When a complex of zirconium-site hafnium and oxygen-site carbon (Hf_Zr–C_O) in monoclinic ZrO2 [No. 14] (charge +1, spin 1/2, on the O site with 3 Zr at a mean 2.09 Å, about C1 symmetry, nucleus: Zr with 7 O at 2.07 to 2.25 Å, 3.06 Å from the atom with the most spin) is calculated with PBEsol on HSE06 geometries, the quadrupole interaction constant eQV_zz/h for zirconium-91 is -36.1 MHz and the site spin magnetisation (Voronoi-cell integration) is 0.015 electrons.